First-principles data

When SrGa2O4 in P2_1/c is calculated with HSE, the smallest HSE06 direct gap between the first and second conduction bands near the band edge (up to 5 eV) is 1.70 eV.
We ran HSE on Ba3Sn2P4 in P2_1/c and found that its smallest HSE06 direct gap between the first and second conduction bands near the band edge (up to 5 eV) is 0.04 eV.
When CaZnOS in P6_3mc is calculated with HSE, the smallest HSE06 direct gap between the first and second conduction bands near the band edge (up to 5 eV) is 0.64 eV.
We ran HSE on ordered PbTe0.5Se0.5 in R-3m and found that its smallest HSE06 direct gap between the first and second conduction bands near the band edge (up to 5 eV) is 1.40 eV.
When Mg3Ga2Se6 in R3 is calculated with HSE, the smallest HSE06 direct gap between the first and second conduction bands near the band edge (up to 5 eV) is 1.47 eV.